| Compound | Space group | System | Functional | Remark | Result |
|---|---|---|---|---|---|
| AlN (aluminum nitride) | - | Pd replacing Al, defect charge -3, conc. 1E20 cm-3, w/o free-carrier scattering, directional avg. | r2SCAN + T-matrix and Boltzmann transport | this method missed its lab check on dopants that give free carriers | lattice thermal conductivity κ_L at 300 K in the mass-only approximation for defect scattering 149 W m-1 K-1 |
| 4H-silicon carbide | - | Mn replacing Si, 4H, site Si_k, q = -1, 2S = 4, n_def = 1 × 10²⁰ cm⁻³, no phonon-carrier scattering, directional avg. | PBEsol (partly with r2SCAN force constants) + T-matrix and Boltzmann transport | the same calculation in r2SCAN missed its lab check on dopants that give free carriers; the defect's scattering is probably a little low; leaves out scattering by the defect's spin or reorientation; rough, as its electronic state depends on the k-points; rough, as an atom is too loosely held to be harmonic; sensitive to a small gap between the defect's levels | lattice thermal conductivity (T = 300 K, boundary mean free path Λ_b = 20 nm) 21.6 W m-1 K-1; lattice thermal conductivity (T = 300 K, boundary mean free path Λ_b = 100 nm) 40.2 W m-1 K-1; lattice thermal conductivity (T = 300 K, boundary mean free path Λ_b = 1000 nm) 59.7 W m-1 K-1 |
| beta-gallium oxide | C2/m | S replacing O, off-site S on a threefold O site with two octahedral Ga neighbors, q = +2, no phonon scattering by free carriers, averaged over crystal directions | HSE06 (partly with r2SCAN force constants) + T-matrix and Boltzmann transport | the same calculation in r2SCAN missed its lab check on dopants that give free carriers; the defect's scattering is probably a little low | lattice thermal conductivity κ_L (300 K, 1e17 defects/cm³) 16.2 W m-1 K-1; lattice thermal conductivity κ_L (300 K, 1e18 defects/cm³) 16.2 W m-1 K-1; lattice thermal conductivity at 300 K for a defect concentration of 1 × 10¹⁹ cm⁻³ 15.8 W m-1 K-1; lattice thermal conductivity at 300 K for a defect concentration of 1 × 10²⁰ cm⁻³ 13.1 W m-1 K-1; lattice thermal conductivity κ_L (300 K, 1e21 defects/cm³) 7.28 W m-1 K-1 |
| GaAs (gallium arsenide) | - | B interstitial defect, N_defect = 1e20 cm^-3, charge state -1, free-carrier scattering omitted | PBEsol (partly with r2SCAN force constants) + T-matrix and Boltzmann transport | the same calculation in r2SCAN missed its lab check on dopants that give free carriers; the defect's scattering is probably a little low; from a small supercell, whose images affect the defect strongly | κ_lat at 300 K with defect-induced IFC changes alone (defect mass set to zero) 13.2 W m-1 K-1 |
| ZnInGaO4 | R3m | Sc on In's site, ordered model, neutral, 1e20 defects/cm³ | r2SCAN + T-matrix and Boltzmann transport | this method missed its lab check; the real, disordered material conducts heat much less well | c-axis lattice thermal conductivity κ_L at 300 K 16.6 W m-1 K-1 |
| InAs (indium arsenide) | - | W replacing In, defect charge +1, spin moment 2 μ_B, concentration 1·10²⁰ cm⁻³, neglecting scattering by free electrons and holes | HSE06 (partly with r2SCAN force constants) + T-matrix and Boltzmann transport | the same calculation in r2SCAN missed its lab check on dopants that give free carriers; the defect's scattering is probably a little low; leaves out scattering by the defect's spin or reorientation | phonon thermal conductivity at 300 K with defect-induced force-constant changes but no mass difference 20.7 W m-1 K-1 |
| monoclinic hafnium oxide | P21/c | Mn replacing Hf, q=-2, 5 unpaired e⁻, no carrier–phonon scattering, n_def = 1×10²⁰ cm⁻³, a<b<c | PBEsol (partly with r2SCAN force constants) + T-matrix and Boltzmann transport | the same calculation in r2SCAN missed its lab check on dopants that give free carriers; the defect's scattering is probably a little low; leaves out scattering by the defect's spin or reorientation; the host's anharmonic force constants fit less well than usual | κ_ph (∥ a, 300 K) 11.2 W m-1 K-1; lattice thermal conductivity along the b axis at 300 K 12.8 W m-1 K-1; lattice thermal conductivity perpendicular to the ab plane at 300 K 9.77 W m-1 K-1 |
| β-silicon nitride | P63/m | As replacing Si, charge state -3, off-site As (interstitial–vacancy-like), free-carrier scattering neglected, directionally averaged | PBEsol (partly with r2SCAN force constants) + T-matrix and Boltzmann transport | the same calculation in r2SCAN missed its lab check on dopants that give free carriers; the defect's scattering is probably a little low; rough, as it's largely extrapolated to long waves; this method makes the pure crystal's conductivity far too high | lattice thermal conductivity κ_L (300 K, 1e21 defects/cm³) 17.7 W m-1 K-1 |
| alpha-alumina | R-3c | S replacing O, orientationally averaged, 1×10²⁰ cm⁻³ defects in the +4 charge state, S displaced on relaxation into an interstitial–vacancy-like pair, without phonon–carrier scattering | r2SCAN + T-matrix and Boltzmann transport | this method missed its lab check on dopants that give free carriers | lattice thermal conductivity κ_L at 300 K in the mass-only approximation for defect scattering 38.3 W m-1 K-1 |
| c-indium oxide | - | Cd replacing In, 1 × 10²⁰ cm⁻³ defects in the -1 charge state on C2 indium sites, excluding phonon scattering by free carriers | r2SCAN + T-matrix and Boltzmann transport | this method missed its lab check on dopants that give free carriers | lattice thermal conductivity κ_L at 300 K in the mass-only approximation for defect scattering 13.4 W m-1 K-1 |
| wurtzite ZnO | P63mc | K on Zn's site, charge -1, no free-carrier scattering, averaged over directions | r2SCAN + T-matrix and Boltzmann transport | this method missed its lab check on dopants that give free carriers; the defect's scattering is probably a little low | lattice thermal conductivity κ_L (300 K, 1e17 defects/cm³) 48.0 W m-1 K-1; lattice thermal conductivity κ_L (300 K, 1e18 defects/cm³) 47.6 W m-1 K-1; lattice thermal conductivity at 300 K for a defect concentration of 1 × 10¹⁹ cm⁻³ 44.0 W m-1 K-1; lattice thermal conductivity at 300 K for a defect concentration of 1 × 10²⁰ cm⁻³ 30.3 W m-1 K-1; lattice thermal conductivity κ_L (300 K, 1e21 defects/cm³) 12.6 W m-1 K-1 |
| BN (boron nitride) | F-43m | Cl replacing N, defect conc. 1E20/cm³, charge 0 | HSE06 (partly with r2SCAN force constants) + T-matrix and Boltzmann transport | the same calculation in r2SCAN missed its lab check; from a small supercell, whose images affect the defect strongly | lattice thermal conductivity (T = 300 K, boundary mean free path Λ_b = 20 nm) 51.0 W m-1 K-1; lattice thermal conductivity (T = 300 K, boundary mean free path Λ_b = 100 nm) 113 W m-1 K-1; lattice thermal conductivity (T = 300 K, boundary mean free path Λ_b = 1000 nm) 212 W m-1 K-1 |